Computed values

Formula, Symmetry, System, Functional, Remark, Result
Sb_i in amorphous Ru46W28N26, -, "initially placed in the largest voids and relaxed, averaged over sites", RPBE on r²SCAN geometries, "not checked against measurements; a learned potential made the glass; an estimate, as the glass settled further at some sites", solution energy (against bulk Sb) 1.00 eV
trigonal intermetallic Ni2Al3, "P-3m1, no. 164", substitutional zinc on the nickel site, RPBE on r²SCAN geometries, not checked against measurements, solution energy (against bulk Zn and bulk Ni) 1.40 eV
HfC, Fm-3m, "Ir on C's site, rich limits set by the pure elements or spontaneous vacancies, ignoring other compounds", RPBE on r²SCAN geometries, not checked against measurements, "solution energy (Hf-rich, Ir from bulk Ir) 4.15 eV; solution energy (C-rich, Ir from bulk Ir) 5.27 eV"
Mo_i in amorphous ZrSiO4, -, "charge state +5, EF at midgap, averaged over the lowest-energy site of each cell", PBEsol on r²SCAN geometries, not checked against measurements; a learned potential made the glass, solution energy (against bulk Mo) 2.20 eV; solution energy (against a free Mo atom) -4.92 eV
Nb4N3, I4/mmm, "Na on Nb's site, the lowest of the inequivalent sites, rich limits set by the pure elements or spontaneous vacancies, ignoring other compounds", PBEsol on r²SCAN geometries, not checked against measurements, "solution energy (Nb-rich, Na from bulk Na) 1.81 eV; solution energy (N-rich, Na from bulk Na) -0.23 eV"
cubic trimolybdenum silicide (Mo3Si), "Pm-3n, no. 223", lithium in an interstitial position, DFT (r2SCAN), not checked against measurements, solution energy (against bulk Li) 5.22 eV
orthorhombic molybdenum mononitride (MoN), "Pnma, no. 62", "one O atom captured by the N monovacancy, O with 6 Mo and 3 N neighbors, including N vacancy formation, chemical potentials from gaseous O2 for O and the pure element for N", r²SCAN+rVV10 on rescaled r²SCAN geometries, "not checked against measurements; the defect's cell may have distorted, which slightly raises its energy", solution energy (without zero-point energy) -1.38 eV; solution energy (with zero-point energy from r2SCAN) -1.36 eV
K_i in amorphous Ni60Nb40, -, "initially placed in the largest voids and relaxed, averaged over sites", DFT (r2SCAN), not checked against measurements; a learned potential made the glass, solution energy (against bulk K) 5.05 eV; solution energy at the easiest hop's saddle (against bulk K) 6.66 eV
Ta4N5, I4/m, "Be on N's site, the lowest of the inequivalent sites, rich limits set by the pure elements or spontaneous vacancies, ignoring other compounds", optB86b-vdW on r²SCAN geometries, not checked against measurements, "solution energy (Ta-rich, Be from bulk Be) 0.94 eV; solution energy (N-rich, Be from bulk Be) 2.99 eV"
interstitial W atom in a-SiOₓ (x = 1.5), -, "charge state +3, EF at midgap, averaged over the lowest-energy site of each cell", DD-PBE0 on r²SCAN geometries, not checked against measurements; the glass is a bond-switching model; the glass settled further in some cells; charge or spin leaves the guest in some cells, solution energy (against a free W atom) 2.40 eV
hexagonal titanium diboride (TiB2), "P6/mmm, no. 191", substitutional rhodium on the boron site, optB86b-vdW on r²SCAN geometries, not checked against measurements; may not be converged with the cell's size, solution energy (against bulk Rh and bulk B) 5.84 eV
hexagonal tantalum(III) nitride (TaN), "P-62m, no. 189", indium in an interstitial position, optB86b-vdW on r²SCAN geometries, not checked against measurements; may not be converged with the cell's size; it pushes an atom of N off its site, solution energy (against bulk In) 11.47 eV
hexagonal pentatitanium trisilicide (Ti5Si3), "P63/mcm, no. 193", substitutional zirconium on the silicon site, RPBE on r²SCAN geometries, not checked against measurements, solution energy (against bulk Zr and bulk Si) 3.96 eV
AuAl2, Fm-3m, "Os on Au's site, rich limits set by the pure elements or spontaneous vacancies, ignoring other compounds", PBEsol on r²SCAN geometries, not checked against measurements, "solution energy (Au-rich, Os from bulk Os) 0.77 eV; solution energy (Al-rich, Os from bulk Os) -0.58 eV"
tetragonal tantalum nitride (Ta4N3), "I4/mmm, no. 139", "substitutional tin on the nitrogen site, rocksalt superstructure with ordered vacancies, minimum over the inequivalent sites", PBEsol on r²SCAN geometries, not checked against measurements, solution energy (against bulk Sn and N2) 10.56 eV
cubic zirconium(IV) carbide (ZrC), "Fm-3m, no. 225", "substitutional palladium on the carbon site, element-rich limits at μi = μi(pure element) or where a vacancy formation energy reaches zero, other compounds neglected", DFT (r2SCAN), not checked against measurements, "solution energy (Zr-rich, Pd from bulk Pd) 2.31 eV; solution energy (C-rich, Pd from bulk Pd) 3.45 eV"